First-principles data

* SnCdCu2Te3S [Cm, No. 8]: HSE06 hybrid DFT ΔHf -0.37 eV per atom
* AlBa4Si3 [Pmm2, No. 25], Ga_i: r2SCAN meta-GGA net spin moment change of the simulation cell after inserting one gallium atom 0.34 Bohr magnetons
* ScBr [R-3m, No. 166]: r2SCAN meta-GGA (remark: the magnetic order is undecided) maximum magnetic moment on an individual atom 0.42 Bohr magnetons, saturation magnetization 0.18 T, magnitude of the spin polarisation P at the Fermi energy 71 %, E(lowest non-FM order) − E(FM) 0.0 meV per magnetic atom
* Al3GaAs4 [I-43m, No. 217]: r2SCAN meta-GGA bulk modulus B0 75 GPa
* Cu2Ga2SeS3 [C2]: r2SCAN+rVV10 cell volume per atom 19.1 A^3/atom
* Ti3Pr2O8I2 [Pbcn, No. 60]: HSE06 hybrid DFT (remark: 4f levels left out) computed direct band gap 3.15 eV, computed band gap including spin-orbit coupling 2.97 eV
* In17PtSe27 [R3, No. 146]: r2SCAN+rVV10 volumetric mass density 6.08 g/cm³, energy relative to competing phases 18 meV per atom, atomization energy per atom 3.40 eV per atom, N(EF) 0.13 per eV per atom
* BiTbCl6 [C2, No. 5]: HSE06 hybrid DFT (remark: 4f levels left out) computed direct band gap 5.11 eV
* NbP2(111) slab [C2/m, No. 12]: r2SCAN meta-GGA WF 4.69 eV
* K3BN2 [P2_1/c, No. 14]: r2SCAN meta-GGA ΔHf -0.57 eV per atom
* Be4PtMg(111) slab [F-43m, No. 216]: r2SCAN meta-GGA γ_surf 2.06 J/m^2
* Cu3Pd4Si(100) slab [I4/mmm, No. 139]: RPBE adsorption energy of atomic oxygen at the GGA-RPBE level 0.22 eV, *CO adsorption energy ΔE from RPBE -0.87 eV, E_ads(O) − E_ads(CO) (RPBE) 1.09 eV
* AgKSe [P4/nmm, No. 129]: HSE06 hybrid DFT computed direct band gap 1.37 eV, computed band gap including spin-orbit coupling 1.27 eV, volumetric mass density 4.73 g/cm³, energy relative to competing phases 25 meV per atom; vs lab value: density = 4.84 g/cm³ (PbFCl type, X-ray density, X-ray diffraction)
* Cu6TmCa2Ge6 [Fmmm, No. 69]: r2SCAN meta-GGA volumetric mass density 6.99 g/cm³, energy relative to competing phases -1 meV per atom, N(EF) 0.26 per eV per atom
* CaNi2O5(001) slab [Pmmn, No. 59]: RPBE adsorption energy of atomic hydrogen at the GGA-RPBE level -1.14 eV
* Hf2CS MAX phase [P6_3/mmc, No. 194]: r2SCAN meta-GGA bulk modulus B0 184 GPa